First-principles data

BCCo (space group P-6m2)
functional: RPBE
electronic density of states near the Fermi level (within about 0.2 eV): 1.026 states/eV per atom
average Fermi velocity: 1.872 10⁵ m/s
DOS spin polarization near EF: -88.04 %
largest on-site spin moment: 1.635 Bohr magnetons